First-principles data

PBEsol on rescaled r2SCAN geometries run on Cu (Fm-3m), Zr-H pair (Zr on Cu's site and interstitial H), 108-site supercell, 2.07 Å apart, sharing 4 host neighbours, H beside 5 Cu (remark: not checked against measurements) finished: binding energy of the complex (positive if association is favoured) = 0.029 eV